PET-OMat-S+D3(BJ) (machine-learned potential) predicts that a neutral sulfur vacancy (V_{S}) (site 1 of 3) in Cd6S3Se2Te [Cm] (vs. pure elements, 36 atoms/cell) has a defect formation energy of 2.7 eV.
DFT-PBE gives a neutral cobalt vacancy (V_{Co}) in Cd3CoS4 [Amm2] (vs. pure elements, 32 atoms/cell) a defect formation energy of 1.5 eV.
DFT (r2SCAN) gives the NbW4 (110) surface [I4/mmm] (film 4.5 angstroms in thickness) a surface energy of 3.2 J/m2.
PET-OMat-S (machine-learned potential) gives Pd2PtAu2Ag [Amm2] a shear modulus (Hill average) of 41.15 GPa, a Young's modulus (Hill average) of 113.2 GPa, a highest zone-centre vibration of the computed cell of 176.4 cm⁻¹ and an energy of mixing from Pt3Au2Ag and Pd3Au2Ag in the Amm2 structure of -0.749 meV/atom.
rVV10 predicts that a sheet of Sc2Se2Te [R-3m] (3 layers) has an ionization energy of 5.8 eV.
DFT-PBEsol gives a neutral Si-on-Ge antisite (site 3 of 3) in GeSi3 [P3m1] (48-atom cell, Si-rich) a defect formation energy of 0.1 eV.
DFT-PBE predicts that a neutral silicon vacancy (V_{Si}) in FeSiAs [F-43m] (vs. pure elements, 24 atoms/cell) has a defect formation energy of 0.9 eV.
DFT-PBEsol predicts that Ge7Si5 [C2] has a shear modulus (Hill average) of 55.60 GPa, a Young's modulus (Hill average) of 135.1 GPa, a Poisson's ratio (Hill average) of 0.215 and a Vickers hardness (empirical estimate) of 8.396 GPa.